Compound, System, Method, Remark, "Defect-induced change in the 2p binding energy of one scandium atom 4.4 Å from the center of the defect (initial-state model, relative to the perfect crystal) [eV]"
cubic scandium(III) oxide, "Zr_Sc–N_O center, charge state -2, at the Sc site coordinated by 6 O at 2.08–2.16 Å", DFT (r2SCAN), "such values missed their lab check, which had only other elements", -0.77